First-principles data

With r2SCAN, we obtain for an O atom (of a hydroxyl; neighbours Zn at 1.94 Å (which has 4 O), Zn at 2.13 Å (3 O), In at 2.17 Å (6 O); H at 0.972 Å; 0.97 Å from the defect) at interstitial H (charge -1; as a hydroxyl; nearest metals Zn at 2.4 Å, In at 2.5 Å, Zn at 2.5 Å, Zn at 2.9 Å and Ga at 3.1 Å) in low-density a-InGaZnO4 (ρ = 4.75 g/cm³) (remark: not checked against measurements; a learned potential made the glass; metals trap two of the electrons, and in HSE06 such forms are almost never as stable as charge +1; without the cell's charged background, about 0.2 eV higher per unit of positive charge; with the core hole its sign may differ) an initial-state O 1s binding-energy shift (relative to its element's mean in the defect-free film) of 1.33 eV and an initial-state O 1s binding-energy shift (relative to the same atom without the defect) of 1.53 eV.